[HSE06 ΔSCF on r²SCAN geometries] diamond cubic Si in Fd-3m, No. 227, Al_Si-H_i complex, charge 0, atom: Si with 3 Si at 2.34 to 2.35 Å and 1 Al at 2.38 Å, 2.4 Å from the defect (remark: such values missed their lab check; one k-point can split like atoms by about 0.3 eV; the frozen core may make Si's shifts 10 to 20% too large): core-level Si 2p binding-energy shift (relative to the perfect crystal) = -0.46 eV
[r²SCAN ΔSCF on HSE06 geometries] atomistic model 3 of SiO2 on the (001) surface of silicon, Si atom (bonded to 1 O at 1.64 Å and 3 Si at 2.32 to 2.35 Å; 2.9 Å from the defect's centre; 2.4 Å into the Si from the interface) at a regular Si-Si bond with added F (charge +1; 0.6 Å into the Si from the interface) in a stack (remark: atoms' shifts narrowly missed their lab check; one small model of the interface; the passivant doesn't stay bonded at the defect; the named bond stays whole, and another breaks; the frozen core made Si's shifts 12% too large in test molecules): core-level Si 2p binding-energy shift (relative to the same atom without the defect) = 0.31 eV
[HSE06 ΔSCF] nitrided SiO2 film on the polar 4H-SiC surfaces, Si atom (bonded to 3 O at 1.61 to 1.65 Å and 1 Si at 2.53 Å; 1.4 Å from the defect's centre; 4.7 Å into the amorphous SiO2 from the interface at the Si face (0001) of 4H-SiC) at an O vacancy (charge 0; 5.4 Å into the amorphous SiO2 from the interface at the Si face (0001) of 4H-SiC) in a stack (remark: atoms' shifts narrowly missed their lab check; one small model of the interface; the frozen core made Si's shifts 12% too large in test molecules): core-level Si 2p binding-energy shift (relative to the same atom without the defect) = -0.62 eV
[r²SCAN ΔSCF] β-Si3N4, Pt_i center, charge -2, atom: Si with 4 N at 1.77 to 1.85 Å and 1 Pt at 2.47 Å, 2.5 Å from the defect (remark: such values missed their lab check; the frozen core may make Si's shifts 10 to 20% too large): core-level Si 2p binding-energy shift (relative to the perfect crystal) = -1.31 eV, initial-state part of the Si 2p shift (relative to the perfect crystal) = -0.93 eV, final-state (screening) part of the Si 2p shift (relative to the perfect crystal) = -0.38 eV
[r²SCAN ΔSCF on HSE06 geometries] SiO2/Si3N4 (model 2), Si atom (bonded to 3 N at 1.87 to 1.97 Å; 0.0 Å from the defect's centre; 2.3 Å into the amorphous Si3N4 from the interface) at a Si dangling bond (backed by three N) (charge -1; 2.3 Å into the amorphous Si3N4 from the interface) in a stack (remark: atoms' shifts narrowly missed their lab check; one small model of the interface; the frozen core made Si's shifts 12% too large in test molecules): core-level Si 2p binding-energy shift (relative to the same atom without the defect) = -2.24 eV
[r²SCAN ΔSCF on HSE06 geometries] nitrided SiO2 on Si0.75Ge0.25(110) strained to Si, Si atom (bonded to 3 Si at 2.33 to 2.37 Å and 1 Ge at 2.43 Å; 2.8 Å into the Si0.75Ge0.25 from the interface) in a stack (remark: atoms' shifts narrowly missed their lab check; one small model of the interface; the frozen core made Si's shifts 12% too large in test molecules): core-level Si 2p binding-energy shift (relative to the mean line inside the Si0.75Ge0.25) = -0.03 eV